DFT results

[vdW-DF2] Al10GeIn4Sb13 [P1, No. 1]: calculated widest gap near the Fermi level = 0.493 eV, calculated gap between filled and empty levels = 0.000 eV
[LDA] dizirconium silicide [I4/mcm, No. 140], Pb replacing Si (Pb_Si), 1 of 8 replaced: density of states within about 0.4 eV of the Fermi level = 0.629 states/eV per atom
[r2SCAN] As2Ga4InSb3 [R3m, No. 160], (11-20) slab, film thickness 8.5 Å: electron affinity = 3.87 eV
[DD-RSH-CAM] monoclinic zinc tungsten oxide, Ag replacing Zn (Ag_Zn), 1 of 4 replaced (remark: doubtful): calculated widest gap near the Fermi level = 3.038 eV
[MACE-MPA-0 (machine-learned potential)] Ca2PSb2Sc2 [I4/mmm, No. 139]: volume = 27.4 Å³/atom
[r2SCAN] O8P2ScV [C2/m, No. 12], neutral interstitial vanadium, 36-atom simulation cell: largest shift of a host atom = 0.192 Å
[PBEsol] BiN2SnTi4 [P-6m2, No. 187], neutral missing Ti atom (V_Ti) (site 1 of 2), vs. pure elements, 32 atoms/cell (remark: doubtful): defect formation energy = 2.06 eV
[r2SCAN] Ge2Ni3Zr [P63/mmc, No. 194]: lattice constant a = 3.958 Å, lattice constant c = 12.18 Å